triclinic C20H24Mo2N2O8 in #2 by r2SCAN+rVV10 => average QTAIM atomic volume of N 13.8 Å³, average QTAIM atomic volume of H 6.4 Å³, average QTAIM atomic volume of Mo 13.6 Å³, average QTAIM atomic volume of C 9.4 Å³, average QTAIM atomic volume of O 16.0 Å³
Ba3EuIr2O9 in C2/c by DFT (r2SCAN) => average QTAIM atomic volume of Ba 23.1 Å³, average QTAIM atomic volume of Eu 14.2 Å³, average QTAIM atomic volume of Ir 11.2 Å³, average QTAIM atomic volume of O 13.0 Å³
tetragonal NiRh4W3 in #139 by DFT (r2SCAN) => average QTAIM atomic volume of W 13.7 Å³, average QTAIM atomic volume of Ni 10.9 Å³, average QTAIM atomic volume of Rh 15.0 Å³
rhombohedral Ba2BiO6Ta by DFT (r2SCAN) => average QTAIM atomic volume of Ba 23.3 Å³, average QTAIM atomic volume of Bi 16.7 Å³, average QTAIM atomic volume of Ta 8.9 Å³, average QTAIM atomic volume of O 14.2 Å³